## gaseous CH2FCHF2, name: 1,1,2-trifluoroethane
binary-encounter-Bethe (BEB) theory on Hartree-Fock orbitals with an ωB97M-V threshold results
remark: its ionization threshold is unsure
total electron ionization (EI) cross-section maximum: 6.86 Å²

## bare Pt(111), inhibitor layer of ethanol (bound by EtOH → C2H5O* + ½ H2), 1.67 nm² cell
optB88-vdW//r²SCAN+rVV10 results
remark: r2SCAN+rVV10 missed its lab check on layers' densities and losses
maximum coverage before sites run out or added molecules gain over 0.5 eV less than the first: 4.2 molecules per nm²

## Mo [Im-3m], free-standing 0.16 nm thick (100) film, 1 atomic layer
r²SCAN results
remark: the relaxation wasn't fully converged; magnetic here, unlike the bulk, perhaps spuriously
density of states at the Fermi level: 1.12 states/(eV atom)

## dissociative ionization of gaseous CH₂OH into HCHO + H⁺ + 2 e⁻ by electron impact, parent molecule: hydroxymethyl radical
ωB97M-V//ωB97X-D3(BJ) results
remark: not checked against measurements
Eth (thermochemical, 0 K): 14.70 eV

## gaseous ReO3(NH2)⁻, doublet, anion of: amidotrioxorhenium
ωB97X-D3(BJ) results
largest angle subtended at Re by two O atoms: 116 degrees

## gaseous iPr, name: isopropyl radical
r²SCAN-D4//ωB97X-D3(BJ) results
remark: not checked against measurements; more diffuse functions might bind the anion more; the ion is at best metastable
VDE (anion): 0.01 eV

## Ge:Hf₀.₅Zr₀.₅O₂ in the antipolar Pbca phase, 18.8 cation% Ge, zero pressure, one Hf₁₃Zr₁₃Ge₆O₆₄ SQS
GGA-PBEsol results
remark: not checked against measurements
smallest of the three pseudocubic lattice parameters: 4.987 angstrom
intermediate pseudocubic lattice constant: 5.046 angstrom
max(apc, bpc, cpc): 5.159 angstrom

## vacuum-separated HfO₂ (112) slab containing 8 cation planes and constructed from the tetragonal structure (space group P42/nmc), Miller indices refer to a 3.6 × 3.6 × 5.2 Å cell, 1 O per 36 Å² cell on each surface replaced by 2 Cl each
r²SCAN+rVV10 results
remark: not checked against measurements; it may have no barrier to the lower form; only metastable
layer-averaged cation Bader charge (cation layer 1 from the surface, mean of top and bottom): 2.58 e
layer-averaged cation Bader charge (cation layer 2 from the surface, mean of top and bottom): 2.64 e
layer-averaged cation Bader charge (cation layer 3 from the surface, mean of top and bottom): 2.68 e
layer-averaged cation Bader charge (cation layer 4 from the surface, mean of top and bottom): 2.67 e

## bare (110) face of tungsten, reaction Hf(OtBu)4 → Hf(OtBu)3* + OtBu* (Hf(OtBu)4 = tetrakis(tert-butoxo)hafnium), 1.48 nm² supercell
optB88-vdW//r²SCAN+rVV10 results
remark: r2SCAN+rVV10 missed its lab check on barriers; crowded by its periodic images
energy barrier with respect to the adsorbed state: 0.46 eV
ΔE‡ relative to the separated reactants: -2.42 eV

## HfCl₄/a-Al₂O₃ with 7.2 surface OH groups per nm², molecular adsorbate, areal density 0.90 nm⁻²
rev-vdW-DF2//r²SCAN+rVV10 results
remark: not checked against measurements; one small patch, and a learned potential made the glass; the surface is metastable, as it has a lower form; a bond of the surface opens
adsorption energy, defined as E(adsorbate/surface) − E(surface) − E(free adsorbate): -2.15 eV

## free pair of neutral manganese and platinum atoms, lowest unrestricted SCF solution located
scalar-relativistic r²SCAN results
net number of unpaired spins at a separation of 1.3 Å: 1
net number of unpaired spins at a separation of 1.4 Å: 5
net number of unpaired spins at a separation of 1.5 Å: 5
net number of unpaired spins at a separation of 1.6 Å: 5
net number of unpaired spins at a separation of 1.8 Å: 5
net number of unpaired spins at a separation of 2 Å: 5

## single Cu atom on suspended pristine graphene, 2% biaxial tension applied
r²SCAN+rVV10 results
remark: not checked against measurements
through-sheet diffusion barrier from where the atom lands: 8.22 eV

## TiO₂:Ge (rutile, 5 Ge_Ti in 8 f.u.), one quasi-random cell, stress-free, space group Immm, the ideal rutile cell's axes a ≤ b, single domain at 0 K and fixed strain
GGA-PBEsol results
remark: the same calculation in r2SCAN+rVV10 missed its lab check; undoped rutile TiO2 comes out much too soft
mean static dielectric constant ε0: 40.3
static dielectric constant ε0 in the a direction: 47.8
b-axis static dielectric constant: 47.8
static dielectric tensor component εcc: 25.4

## •Si≡Si2O dangling-bond center close to the interface in HfO₂/nitrided SiO₂/Si(001), 0.4 Å into the Si from interface 4, the lower (001) face of Si against SiO2, total charge 0, reaction: Si• + H2 → Si-H + H
HISS + transition-state theory with a kT/h prefactor results
remark: one path at one site in one model; the released atom ends up bonded, not free; more than one step, with one saddle converged; the same calculation in HSE06 missed its lab check
log10(k_forward [s⁻¹]), ZPE included, at 125 °C: 2.0
log10(k_forward [s⁻¹]), ZPE included, at 400 °C: 6.7

## Si(100)-(2×1) surface made up of H–Si–Si–OH dimers with all OH groups on one side of the row, band of the Si-H stretch of SiH bonded to three Si (2 modes per cell) at the reacting site after the step O-H* + MoO2Cl2 → O-MoO2Cl* + HCl, cell area 1.2 nm²
GGA-PBEsol results
remark: the product may have lower forms
intensity-weighted band center in the harmonic approximation: 2105 1/cm

## single Mo adatom on a single pseudomorphic layer of Zn on Cu(100)
RPBE results
remark: the same calculation in r2SCAN+rVV10 missed its lab check on metal adatoms; the adatom is metastable, as it's lower once it enters or rearranges the surface; the adatom is partly embedded, or the surface buckles under it; the added element's arrangement is assumed
Eb of the adatom relative to the free atom (negative = bound): -2.334 eV

## elementary step Ti(CH₃)I₃* + H* ⟶ TiI₃* + CH₄* on Al-terminated γ-phase TiAl(110)
harmonic transition-state theory on r²SCAN+rVV10//rev-vdW-DF2 results
remark: the same calculation in rev-vdW-DF2 missed its lab check on barriers; the slab's lower magnetic state isn't used
log10(kf/s⁻¹) at 200 °C, per site at unit coverages: -3.8
log10(kf/s⁻¹) at 300 °C, per site at unit coverages: -0.8
log10(kf/s⁻¹) at 400 °C, per site at unit coverages: 1.3
base-10 logarithm of the per-site reverse rate constant in s⁻¹ at 300 °C and unit coverages: -2.5

## gas-phase dissociation BMeI → BI + CH3
CCSD(T)//ωB97X-D3(BJ) results
remark: not checked against measurements
bond strength (BDE, 0 K): 2.84 eV

## reaction Al(N(CH3)2)(EtCp)* → Al(EtCp)* + N(CH3)2* on Al-terminated RuAl(100)
harmonic transition-state theory on r²SCAN+rVV10//rev-vdW-DF2 results
remark: the same calculation in rev-vdW-DF2 missed its lab check on barriers
lg(k_fwd/s⁻¹) at 200 °C: 1.2
lg(k_fwd/s⁻¹) at 300 °C: 3.4
lg(k_fwd/s⁻¹) at 400 °C: 5.0
base-10 logarithm of the per-site reverse rate constant in s⁻¹ at 300 °C and unit coverages: 11.6

## subsurface interstitial N under the Rh(100) surface, 1.7 N atoms/nm², most stable site up to 2.15 Å deep
BEEF-vdW on rescaled rev-vdW-DF2 geometries results
remark: the same calculation in rev-vdW-DF2 missed its lab check on pure metals
N absorption energy E_abs referenced to gas-phase NH₃ − 3/2 H₂ (negative values are exothermic): 1.95 eV
energy relative to the N adatom: 1.37 eV

## the second transition state in the aqueous cleavage of the Si-O bond of Si(OSiH3)2(OCH3)-OSiH3 (a cluster model of SiO2) by HF, 3 further explicit waters, etchant at 1 mol/L, associative path; at this point: H transfer
ωB97M-V/SMD//B3LYP-D4 results
Wiberg index of the scissile Si–O bond to the leaving group: 0.46
IAO-derived charge of the silicon center: 1.89 e
IAO atomic charge on the departing O atom: -0.93 e

## gaseous IrClBr2, name: dibromochloroiridium
ωB97X-D3(BJ) results
zero-point energy: 0.077 eV

## gaseous Si(NMe2)2(OEt), name: bis(dimethylamido)(ethoxo)silicon
binary-encounter-Bethe (BEB) theory on Hartree-Fock orbitals with an ωB97M-V threshold results
remark: not checked against measurements
total electron ionization cross section at 8 eV: 0.242 Å²
total electron ionization cross section at 10 eV: 0.659 Å²
total electron ionization cross section at 12 eV: 1.41 Å²
total electron ionization cross section at 15 eV: 3.17 Å²
total electron ionization cross section at 20 eV: 8.19 Å²
total electron ionization cross section at 30 eV: 16.2 Å²

## gaseous FeH(CO)4⁻, anion of: tetracarbonylhydridoiron
ωB97M-V//ωB97X-D3(BJ) results
ground-state 2S + 1 value: 1